Computed values

PBEsol predicts that H₃LiMg (R-3) has a bulk modulus of 38 GPa.
PET-OMAD-S (machine-learned potential) predicts that IrMo₂VZr₂ (Cmcm) has a bulk modulus of 183 GPa.
MACE-MPA-0 (machine-learned potential) predicts that Ba₂Se₈Ti₃ (C2/m) has a bulk modulus of 35 GPa.
SevenNet-0 (machine-learned potential) predicts that CaCdCu₄O₆ (Pmm2) has a bulk modulus of 73 GPa.
PBEsol predicts that Fe₉Pd₂Pt (P-3m1) has a bulk modulus of 198 GPa.
rVV10 predicts that MoS₁₀Sn₄ (C2/m) has a bulk modulus of 38 GPa.
PET-MAD-S 1.6 (machine-learned potential) gives La₈PSbTe₆ (C2/m) a bulk modulus of 56 GPa.
SevenNet-0 (machine-learned potential) predicts that Al₃Sc₂Zn (Pmm2) has a bulk modulus of 83 GPa.
SevenNet-0 (machine-learned potential) gives LaLu₂NbO₇ (Cmcm) a bulk modulus of 132 GPa.
MACE-MPA-0 (machine-learned potential) gives Ca6AgGa5 (Cmmm) a bulk modulus of 34 GPa.
SG4 gives Al₂CoRu (Cmmm) a bulk modulus of 203 GPa.
PBEsol gives BaNiP₂V (I-4m2) a bulk modulus of 82 GPa.